{"compound": "one I atom filling a monovacancy 2.5 Å beneath the Cu(110) surface", "method": "rev-vdW-DF2", "remark": "metastable, as a structure with a displaced host atom lies lower", "z(I) − z(top atoms of clean surface) [Å]": -2.41, "I displacement from the ideal lattice site [Å]": 0.06, "shortest d(I–Cu) [Å]": 2.63, "q_Bader(I) [e]": -0.10, "largest host-lattice atomic displacement u_max [Å]": 0.40}
{"compound": "Si–O bond cleavage in SiH₂(OSiH₃)–OSiH₃ (HSQ cluster model) by HF₂⁻ in aqueous solution", "system": "microsolvated by 3 extra waters, 1 mol/L etchant, associative route", "method": "ωB97M-V/SMD//B3LYP-D4", "remark": "this method missed its lab check", "ΔE_elec of the reactant complex vs. separated reactants [kJ mol⁻¹]": -22.6, "TS1 electronic energy relative to the free reactants (Si-F bond forms) [kJ mol⁻¹]": -18.7, "electronic energy of the adduct intermediate relative to the separated reactants [kJ mol⁻¹]": -40.6, "relative electronic energy of transition state 2 (Si-O scission and H transfer, separated reactants as zero) [kJ mol⁻¹]": -28.7, "ΔEel(separated reactants → product complex) [kJ mol⁻¹]": -70.0}
{"compound": "amorphous In-Ga-Zn oxide (In:Ga:Zn = 4:2:3)", "system": "O atom (neighbours Ga at 1.85 Å (which has 3 O), Zn at 2.03 Å (5 O), Zn at 2.07 Å (4 O), Zn at 2.22 Å (5 O); 3.2 Å from the defect) at an O vacancy (charge +1; the missing O was bonded to 1 In, 1 Ga and 2 Zn; nearest metals Ga at 1.9 Å, Zn at 2.2 Å, Zn at 2.2 Å, In at 2.9 Å and Ga at 3.2 Å)", "method": "HSE06 on r²SCAN geometries", "remark": "a learned potential made the glass; this form is never the stable one in HSE06", "atomic s spin population ρs in the PAW sphere [electrons]": 0.005, "p-projected spin density integrated over the atomic PAW sphere [electrons]": 0.078}
{"compound": "gas-phase dissociative electron attachment e⁻ + SnMe2(OH)2 → SnMe(OH)2⁻ + CH3", "method": "CCSD(T)//ωB97X-D3(BJ)", "remark": "not checked against measurements", "Eth (thermochemical, 0 K) [eV]": 0.61}
{"compound": "(001) face of silicon (2×1 structure, rest of the surface covered with H)", "system": "band of the C-Si stretch of SiH2 bonded to C and Cl (mixed with the skeletal bend at C bonded to four Si; one mode per cell) at the reacting site after the step SiH2Cl2(g) → SiH2Cl* + Cl* (at the two atoms of one dimer (bare Si and bare C)), cell area 2.4 nm²", "method": "DFT-PBEsol", "remark": "not checked against measurements; the product may have lower forms; rough, from few k-points", "total in-plane IR intensity per cell (both components added) [km/mol]": 570}
{"compound": "unsupported (111) nanosheet comprising 3 cationic layers of m-ZrO₂ (P21/c)", "system": "4 O per face in a 49 Å² surface unit cell, each replaced with 2 F", "method": "HSE06 on r²SCAN+rVV10 geometries", "remark": "this method missed its lab check; the k-mesh can miss a band edge", "ionisation potential from the bulk valence band maximum averaged over the two faces [eV]": 10.45}
{"compound": "low-density amorphous InGaZnO₄ (4.75 g/cm³)", "system": "O atom (bonded to 2 In and 1 Ga at 1.82 to 2.18 Å), defect-free, melt-quenched sample 1", "method": "DFT-r2SCAN", "remark": "such values missed their lab check; a learned potential made the glass", "C_Q (e²qQ/h) of ¹⁷O [MHz]": 4.39, "electric field gradient asymmetry parameter": 0.31}
{"compound": "decomposition of surface-bound SiH₄ to surface-bound SiH₃ and H on Mo(110) with 4.5 coadsorbed N(CH₃)₂ per nm²", "system": "surface cell area 1.12 nm²", "method": "optB88-vdW//rev-vdW-DF2", "remark": "the same calculation in rev-vdW-DF2 missed its lab check on clean surfaces' barriers; the layer rearranges into a higher form than its reference, and a lower one may exist; an adsorbed state may be short-lived; it may split as it lands", "intrinsic activation energy of the surface step, from the adsorbed reactant [eV]": 0.14}
{"compound": "non-crystalline In–Ga–Zn oxide with [In]:[Ga]:[Zn] = 3:1:1", "system": "O atom (neighbours Ga at 1.89 Å (which has 4 O), Zn at 1.91 Å (5 O), In at 2.11 Å (5 O), In at 2.29 Å (5 O)), non-defective cell, melt-quench realization 4, spectrum broadened by 1 eV, photon energies calibrated using the experimental ZnO peak", "method": "r²SCAN with half a core hole", "remark": "such values missed their lab check; a learned potential made the glass", "onset energy of the oxygen K-edge NEXAFS spectrum at the 0.25 Mb level [eV]": 532.56, "centre of gravity of the oxygen K-edge X-ray absorption spectrum over 528–548 eV [eV]": 538.83, "E_peak of the O K-edge absorption (single peak) [eV]": 537.2}
{"compound": "SiHF2 adsorbed on Rh(111)", "method": "optB88-vdW//rev-vdW-DF2", "remark": "the same calculation in rev-vdW-DF2 missed its lab check", "formation energy taking HF(g), SiH₄(g) and H₂(g) as reference states [eV]": -3.69}
{"compound": "attack of H₃PO₄(aq) that breaks the Si–N bond of Si(NH₂)₃-NHSi(OH)₃ (a cluster representing silicon nitride)", "system": "microsolvated by 3 extra waters, 1 mol/L etchant, associative route", "method": "PBE0-D3(BJ)/SMD//B3LYP-D4", "remark": "this method missed its lab check; probably overstates the barrier, as another protonated group would leave first; ωB97M-V's Si-N barriers are far below those from measured etch rates", "Gibbs free energy of activation ΔG‡ at 25 °C for the greatest climb from the reactants or any previously reached minimum [kJ mol⁻¹]": 45.9, "common logarithm of the transition-state theory (TST) rate per bond per second in 1 molar etchant at 25 °C": 4.7}
{"compound": "initially bare Ag(100), after adsorbing 12.0 Cl per nm²", "system": "removal of one surface atom as Ag(g), 1.33 nm² cell", "method": "r²SCAN+rVV10", "remark": "not checked against measurements; a rebuilt layer, which a real surface needn't reach; an upper bound", "minimum removal energy over the sites sampled, any ligands coming from the surface [eV]": 3.08}
{"compound": "loss of one Cl atom from adsorbed AlHCl₂ to the Al/Sc-terminated Al₃Sc(111) surface, leaving AlHCl* and Cl*", "method": "harmonic transition-state theory on rev-vdW-DF2", "remark": "this method missed its lab check on barriers", "log10(kf/s⁻¹) at 200 °C": 11.9, "log10(kf/s⁻¹) at 300 °C": 11.9, "log10(kf/s⁻¹) at 400 °C": 12.0, "log10 of the reverse rate constant in s⁻¹ at 300 °C, per site at unit coverages": 9.1, "log10 of the reaction probability per gas-surface collision at 300 °C": 0.0}
{"compound": "disordered RuO₂ layer on Ru(0001), with 3.8 OH per nm² (a model of ruthenium's native oxide)", "system": "reaction O-H* + SiMe2(NMe2)2 → O-SiMe2(NMe2)* + HNMe2 (SiMe2(NMe2)2 = bis(dimethylamino)dimethylsilane), 1.57 nm² supercell", "method": "rev-vdW-DF2//r²SCAN+rVV10", "remark": "r2SCAN+rVV10 missed its lab check on barriers; a higher saddle may lie on the way; includes a change of the surface's moments; includes a rearrangement of the surface; its electronic state is in doubt; one patch of a glass that a learned potential made", "ETS − EIS, with the adsorbed state as initial state (IS) [eV]": 0.60}
{"compound": "gas-phase association complex of HfI₄ and cyclo-(NHSiH₂NHSiH₂) preceding formation of Hf(NHSiH₂NHSiH₂I)I₃", "system": "singlet; second reactant: a molecular model of a silazane ring of two Si; surface modeled: silicon nitride", "method": "ωB97X-D3(BJ)", "Si–I separation for the bond created by the reaction [Å]": 3.69, "Mayer bond order (MBO) of the Si–I bond created during the reaction": 0.04}
{"compound": "RuAl", "space_group": "Pm-3m", "system": "interstitial Ru, Ru-Ru dumbbell on Ru's site, oriented about ⟨010⟩", "method": "PBEsol + dilute-defect thermodynamics with r²SCAN vibrations", "remark": "not checked against measurements; uses lower magnetic states in which it wasn't relaxed", "log10 ceq (per lattice site) at 400 °C, stoichiometric composition": -38.9, "log10 of the equilibrium defect concentration per lattice site at 400 °C with 0.2 at.% excess Al": -41.5, "log10 of the equilibrium defect concentration per lattice site at 400 °C with 0.2 at.% excess Ru": -36.2}